Computed values

With r2SCAN with HSE06 band edges, we obtain for the Ta interstitial (Ta_i) in zinc-blende AlAs [F-43m, cubic] (dopant-favourable growth limit, μ_Ta − μ_Ta(elemental) = -0.38 eV) (remark: a lower state may be missing; not checked against measurements) an E_f(q = +2, E_F = E_VBM) of 1.83 eV, an E_f(q = +1, E_F = E_VBM) of 2.96 eV, an E_f(q = 0, E_F = E_VBM) of 4.56 eV, an E_f(q = -1, E_F = E_VBM) of 6.65 eV and a defect formation energy E^f for a mid-gap Fermi level of 3.92 eV. With r2SCAN+rVV10 with HSE06 band edges, we obtain for the Ta interstitial (Ta_i) in AlIn3As4 [P-43m, cubic] (alloy with ordered site occupancies, growth conditions best suited to forming the defect, μ_Ta − μ_Ta(elemental) = -0.6 eV) (remark: a lower state may be missing; an unsure finite-size correction; not checked against measurements) an E_f(q = +5, E_F = E_VBM) of 2.15 eV and an E_f(q = +4, E_F = E_VBM) of 2.23 eV. Calculations on the Al interstitial (Al_i) in cubic GaAs (dopant-favourable growth limit, μ_Al − μ_Al(elemental) = -0.34 eV) with r2SCAN with HSE06 band edges (remark: a lower state may be missing; the guest may have taken a host atom's site; not checked against measurements) yield an E_f(q = +1, E_F = E_VBM) of 1.95 eV and a defect formation energy E^f for a mid-gap Fermi level of 2.63 eV. Calculations on Ge on Si's site in HfSiO4 [I41/amd] (in the growth that favours it most, with chemical potentials relative to the elements of -3.37 eV for Ge and -7.1 eV for Si) with r2SCAN with HSE06 band edges (remark: not checked against measurements) yield an E_f(q = 0, E_F = E_VBM) of 0.28 eV, an E_f(q = -1, E_F = E_VBM) of 6.49 eV, an E_f(q = -2, E_F = E_VBM) of 12.12 eV and a defect formation energy E^f for a mid-gap Fermi level of 0.28 eV. Calculations on Cr at the Al position (Cr_Al) in Al7ScN8 [Cm, monoclinic] (alloy with ordered site occupancy, 2a crystallographic site with 4 adjacent nitrogen atoms, 1.91 Å away on average, μ_i set to the energy per atom of each pure element) with HSE06 (remark: a hybrid suits this metal reservoir poorly; not checked against measurements) yield an E_f(q = -2, E_F = E_VBM) of 10.89 eV. Calculations on the Ta interstitial (Ta_i) in 2H-MoSe2 (dopant-favourable growth limit, μ_Ta − μ_Ta(elemental) = -0.58 eV) with r2SCAN+rVV10 with HSE06 band edges (remark: a lower state may be missing; not checked against measurements) yield an E_f(q = +3, E_F = E_VBM) of 2.98 eV, an E_f(q = +2, E_F = E_VBM) of 3.26 eV, an E_f(q = +1, E_F = E_VBM) of 4.42 eV, an E_f(q = 0, E_F = E_VBM) of 5.50 eV, an E_f(q = -1, E_F = E_VBM) of 6.28 eV and an E_f(q = -2, E_F = E_VBM) of 8.20 eV. Calculations on the Ta interstitial (Ta_i) in cubic In2O3 (dopant-favourable growth limit, μ_Ta − μ_Ta(elemental) = -3.48 eV) with r2SCAN with HSE06 band edges (remark: a lower state may be missing; an unsure finite-size correction; not checked against measurements) yield an E_f(q = +5, E_F = E_VBM) of -7.03 eV and a defect formation energy E^f for a mid-gap Fermi level of -0.52 eV. Calculations on Si at the P position (Si_P) in In4AsP3 [P-43m, cubic] (ordered alloy, under the most favorable growth conditions for the defect, Δμ_Si = 0 eV and Δμ_P = -0.7 eV relative to the elemental phases) with r2SCAN+rVV10 with HSE06 band edges (remark: not converged with the cell's size; not checked against measurements) yield an E_f(q = 0, E_F = E_VBM) of 1.47 eV. With HSE06, we obtain for Sb at the Be position (Sb_Be) in α-BeO (each chemical potential set to the energy per atom of the pure element) (remark: not converged with the cell's size; not checked against measurements) an E_f(q = -4, E_F = E_VBM) of 42.72 eV. With HSE06, we obtain for Ba at the In position (Ba_In) in ZB InAs (each chemical potential set to the energy per atom of the pure element) (remark: not checked against measurements) an E_f(q = 0, E_F = E_VBM) of 0.82 eV. Calculations on In on Sn's site in alpha-SnO [P4/nmm] (in the growth that favours it most, with chemical potentials relative to the elements of -0.38 eV for In and 0 eV for Sn) with r2SCAN+rVV10 with HSE06 band edges + a hydrogenic model with r2SCAN's band mass (remark: an unsure finite-size correction; not checked against measurements) yield an E_f(q = 0, E_F = E_VBM) of 0.58 eV. With r2SCAN with HSE06 band edges + a polaron self-interaction correction, we obtain for Na at the B position (Na_B) in c-BN (at the chemical-potential limit giving the lowest formation energy, Δμ(Na) = -0.07 eV, Δμ(B) = -1.6 eV (elemental references)) (remark: not converged with the cell's size; not checked against measurements) an E_f(q = -1, E_F = E_VBM) of 11.27 eV. Calculations on Hf at the Zn position (Hf_Zn) in wurtzite ZnO [P63mc, hexagonal] (at the chemical-potential limit giving the lowest formation energy, Δμ(Hf) = -4.84 eV, Δμ(Zn) = 0 eV (elemental references)) with r2SCAN with HSE06 band edges + a hydrogenic model with r2SCAN's band mass (remark: not checked against measurements) yield an E_f(q = +1, E_F = E_VBM) of -0.88 eV and an E_f(q = 0, E_F = E_VBM) of 1.63 eV. Calculations on Pd at the Si position (Pd_Si) in GeSi3 [P-4m2, tetragonal] (ordered alloy, Wyckoff position 1c coordinated by 4 Si atoms at 2.36 Å on average, in the growth limit that minimizes the defect formation energy, with Pd and Si chemical potentials of -1.02 and 0 eV referenced to the pure elements) with r2SCAN with HSE06 band edges (remark: not checked against measurements) yield an E_f(q = +2, E_F = E_VBM) of 1.80 eV, an E_f(q = +1, E_F = E_VBM) of 1.83 eV, an E_f(q = 0, E_F = E_VBM) of 2.14 eV, an E_f(q = -1, E_F = E_VBM) of 2.86 eV, an E_f(q = -2, E_F = E_VBM) of 4.14 eV and a defect formation energy E^f for a mid-gap Fermi level of 2.14 eV. Calculations on the As interstitial (As_i) in fluorite CaF2 (dopant-favourable growth limit, μ_As − μ_As(elemental) = 0 eV) with r2SCAN with HSE06 band edges (remark: a lower state may be missing; an unsure finite-size correction; not checked against measurements) yield an E_f(q = +5, E_F = E_VBM) of -7.41 eV, an E_f(q = +4, E_F = E_VBM) of -8.13 eV and an E_f(q = +3, E_F = E_VBM) of -7.65 eV. With r2SCAN with HSE06 band edges + a polaron self-interaction correction, we obtain for Na at the Al position (Na_Al) in normal spinel Al2MgO4 (at the chemical-potential limit giving the lowest formation energy, Δμ(Na) = -2.29 eV, Δμ(Al) = -6.77 eV (elemental references)) (remark: not converged with the cell's size; not checked against measurements) an E_f(q = -1, E_F = E_VBM) of 5.76 eV. With r2SCAN with HSE06 band edges, we obtain for As at the Al position (As_Al) in rhombohedral AlLaO3 (at the chemical-potential limit giving the lowest formation energy, Δμ(As) = 0 eV, Δμ(Al) = -4.77 eV (elemental references)) (remark: not checked against measurements) an E_f(q = +2, E_F = E_VBM) of -4.06 eV, an E_f(q = +1, E_F = E_VBM) of 0.07 eV, an E_f(q = 0, E_F = E_VBM) of 3.42 eV and a defect formation energy E^f for a mid-gap Fermi level of 1.26 eV. With r2SCAN with HSE06 band edges, we obtain for Mn at the Si position (Mn_Si) in β-SiC (at the chemical-potential limit giving the lowest formation energy, Δμ(Mn) = -0.39 eV, Δμ(Si) = -0.59 eV (elemental references)) (remark: not checked against measurements) an E_f(q = +1, E_F = E_VBM) of 1.06 eV, an E_f(q = 0, E_F = E_VBM) of 2.61 eV, an E_f(q = -1, E_F = E_VBM) of 4.61 eV, an E_f(q = -2, E_F = E_VBM) of 7.09 eV and a defect formation energy E^f for a mid-gap Fermi level of 2.18 eV. Calculations on Ti at the Zr position (Ti_Zr) in zircon (ZrSiO4) (at the chemical-potential limit giving the lowest formation energy, Δμ(Ti) = -7.8 eV, Δμ(Zr) = -9.29 eV (elemental references)) with r2SCAN with HSE06 band edges (remark: not checked against measurements) yield an E_f(q = 0, E_F = E_VBM) of 1.09 eV, an E_f(q = -1, E_F = E_VBM) of 5.23 eV, an E_f(q = -2, E_F = E_VBM) of 11.34 eV and a defect formation energy E^f for a mid-gap Fermi level of 1.09 eV. Calculations on the Co interstitial (Co_i) in m-HfO2 (dopant-favourable growth limit, μ_Co − μ_Co(elemental) = 0 eV) with r2SCAN with HSE06 band edges (remark: a lower state may be missing; an unsure finite-size correction; not checked against measurements) yield an E_f(q = +4, E_F = E_VBM) of -4.75 eV and an E_f(q = +3, E_F = E_VBM) of -4.67 eV. With r2SCAN with HSE06 band edges, we obtain for W at the Ba position (W_Ba) in tetragonal TiBaO3 [P4mm, tetragonal] (at the chemical-potential limit giving the lowest formation energy, Δμ(W) = 0 eV, Δμ(Ba) = -3.43 eV (elemental references)) (remark: the perfect host is probably unstable at 0 K; not checked against measurements) an E_f(q = +4, E_F = E_VBM) of -7.45 eV, an E_f(q = +3, E_F = E_VBM) of -5.11 eV, an E_f(q = +2, E_F = E_VBM) of -2.60 eV and a defect formation energy E^f for a mid-gap Fermi level of -0.84 eV. With r2SCAN+rVV10 with HSE06 band edges, we obtain for Al at the W position (Al_W) in tungstenite (WS2) [P63/mmc, hexagonal] (at the chemical-potential limit giving the lowest formation energy, Δμ(Al) = -3.15 eV, Δμ(W) = -2.74 eV (elemental references)) (remark: not checked against measurements) an E_f(q = -2, E_F = E_VBM) of 4.75 eV and an E_f(q = -3, E_F = E_VBM) of 6.32 eV. Calculations on the Zn interstitial (Zn_i) in zinc-blende AlSb (dopant-favourable growth limit, μ_Zn − μ_Zn(elemental) = 0 eV) with r2SCAN+rVV10 with HSE06 band edges (remark: a lower state may be missing; the defect may not keep this charge in a larger cell; not checked against measurements) yield an E_f(q = -1, E_F = E_VBM) of 3.76 eV and an E_f(q = -2, E_F = E_VBM) of 6.13 eV. With r2SCAN with HSE06 band edges, we obtain for In at the Nb position (In_Nb) in ferroelectric NbLiO3 (at the chemical-potential limit giving the lowest formation energy, Δμ(In) = -2.98 eV, Δμ(Nb) = -7.72 eV (elemental references)) (remark: an unsure finite-size correction; not checked against measurements) an E_f(q = +4, E_F = E_VBM) of -0.30 eV.